DFT results

At the LAK on r2SCAN geometries level, a Zn atom (with a share of the trapped electrons; neighbours O at 2.02, 2.04 and 2.19 Å; nearest metal Ga at 2.64 Å; 1.73 Å from the defect) at an O vacancy (charge 0; the missing O was bonded to 1 In, 2 Ga and 1 Zn; nearest metals Ga at 1.5 Å, Zn at 1.7 Å, Ga at 2.4 Å, In at 2.5 Å and In at 3.5 Å) in amorphous InGaZnO4 generated with a cooling rate of 270 K/ps (remark: such values missed their lab check; a learned potential made the glass) shows a C_Q(⁶⁷Zn) of 19.4 MHz and a quadrupolar asymmetry of 0.51.